Computed values

the orthorhombic WMo₄ (010) surface in Fmmm (6.7 Å film) was studied in PBE, where its N(E) within ~0.2 eV of EF equals 0.887 states/eV per atom.

Within PBEsol, orthorhombic TiIrO₄ in Cmmm is found to have a N(E) within ~0.2 eV of EF of 0.370 states/eV per atom.

Within PBE, the tetragonal AgCuAl₂ (110) surface in P4mm (9.9 Å film) is found to have a N(E) within ~0.2 eV of EF of 0.428 states/eV per atom.

Within PW91, GeTe in P63/mmc (remark: doubtful) is found to have a N(E) within ~0.2 eV of EF of 0.125 states/eV per atom.

Within rev-vdW-DF2, a free-standing 2D crystal of orthorhombic CoSBr in Pmmn (4 layers) is found to have a N(E) within ~0.2 eV of EF of 0.298 states/eV per atom.

Within PBE, a (110) slab of nickel monoaluminide (NiAl) (about 8 Å thick, with Ge for the outermost Al) is found to have a N(E) within ~0.2 eV of EF of 0.556 states/eV per atom.

the orthorhombic WMoSi₄ (010) surface in Cmmm (7.8 Å film) was studied in RPBE, where its N(E) within ~0.2 eV of EF equals 0.454 states/eV per atom.

Within PBEsol, the gamma-titanium aluminide (110) surface (7.9 Å film) is found to have a N(E) within ~0.2 eV of EF of 1.073 states/eV per atom.

Within PBE, the rhombohedral PtAu (10-10) surface in R-3m (4.9 Å film) is found to have a N(E) within ~0.2 eV of EF of 0.968 states/eV per atom.

Within PBEsol, the orthorhombic Ti₂Mo₂CN (100) surface in Imm2 (8.4 Å film) is found to have a N(E) within ~0.2 eV of EF of 0.860 states/eV per atom.

the CuAl2-type Ta₂Ni (101) surface (5.8 Å film) was studied in PBE, where its N(E) within ~0.2 eV of EF equals 1.177 states/eV per atom.

Within PBE, tetragonal CeFe₂Si₂ in I4/mmm is found to have a N(E) within ~0.2 eV of EF of 1.303 states/eV per atom.

Within PBE, the orthorhombic HfTiNbN₃ (010) surface in Imm2 (4.4 Å film) is found to have a N(E) within ~0.2 eV of EF of 0.514 states/eV per atom.

Within r2SCAN, the tetragonal SrCo₂As₂ (101) surface in I4/mmm (7.4 Å film) is found to have a N(E) within ~0.2 eV of EF of 0.517 states/eV per atom.

Within PBEsol, the body-centered cubic lithium metal (110) surface (7.3 Å film) is found to have a N(E) within ~0.2 eV of EF of 0.523 states/eV per atom.

VCo2Sn in Fm-3m was studied in PBE, where its N(E) within ~0.2 eV of EF equals 0.926 states/eV per atom, its average Fermi velocity equals 1.645 10⁵ m/s, its spin polarisation near the Fermi level equals 89.14 % and its maximum site-projected spin moment equals 1.033 Bohr magnetons.

Within PBEsol, a (100) slab of WMoGe₂Si₂ (about 8 Å thick (on the ordered crystal's own axes), with Hf for the outermost Ge) is found to have a N(E) within ~0.2 eV of EF of 0.675 states/eV per atom.

A (111) slab of MgAg₃ (about 9 Å thick) was studied in RPBE (remark: doubtful), where its N(E) within ~0.2 eV of EF equals 0.450 states/eV per atom.

Within r2SCAN, rhombohedral W₄Mo in R-3m is found to have a N(E) within ~0.2 eV of EF of 0.414 states/eV per atom.

A free-standing 2D crystal of monoclinic SbP₂ in P2₁/m (1 layer) was studied in LDA, where its N(E) within ~0.2 eV of EF equals 0.300 states/eV per atom.

Within WC, cubic AuSn₂ in Fm-3m is found to have a N(E) within ~0.2 eV of EF of 0.534 states/eV per atom and an average Fermi velocity of 9.612 10⁵ m/s.

Within r²SCAN+rVV10, the cubic scandium dodecaboride (001) surface (3.7 Å film) is found to have a N(E) within ~0.2 eV of EF of 0.355 states/eV per atom.

Within LDA, TiMo in Cmmm is found to have a N(E) within ~0.2 eV of EF of 1.060 states/eV per atom and an average Fermi velocity of 4.970 10⁵ m/s.

When FeTe (P4/nmm) is measured, the ordered moment is 2.3 μB (for Fe, approximate). Within rev-vdW-DF2, tetragonal iron(II) telluride in P4/nmm is found to have a N(E) within ~0.2 eV of EF of 0.710 states/eV per atom, an average Fermi velocity of 2.898 10⁵ m/s, a spin polarisation near the Fermi level of 14.41 % and a maximum site-projected spin moment of 1.972 Bohr magnetons.

Within r2SCAN, the face-centered cubic platinum (110) surface (9.7 Å film) is found to have a N(E) within ~0.2 eV of EF of 1.646 states/eV per atom.

The (11-20) surface of Ga13C2 in R-3m (7.6 Å film) was studied in PBEsol, where its N(E) within ~0.2 eV of EF equals 0.275 states/eV per atom.

A sheet of HfSnTe3S in Pm (1 layer) was studied in LDA (remark: doubtful), where its N(E) within ~0.2 eV of EF equals 0.262 states/eV per atom.

The (001) surface of HfGe2 in Cmcm (3.8 Å film) was studied in PBEsol, where its N(E) within ~0.2 eV of EF equals 0.809 states/eV per atom.

Within r2SCAN, the monoclinic CoNiAl₂ (100) surface in P2₁ (13.7 Å film) is found to have a N(E) within ~0.2 eV of EF of 0.610 states/eV per atom.

Within LDA, NiMg in Pm-3m is found to have a N(E) within ~0.2 eV of EF of 0.576 states/eV per atom and an average Fermi velocity of 4.277 10⁵ m/s.

A (110) slab of InZrCN (about 9 Å thick (on the ordered crystal's own axes), with Tl for the outermost In) was studied in PBE, where its N(E) within ~0.2 eV of EF equals 0.375 states/eV per atom.

A (111) slab of HfIr₃ (about 9 Å thick, with V for the outermost Hf) was studied in r2SCAN, where its N(E) within ~0.2 eV of EF equals 1.069 states/eV per atom.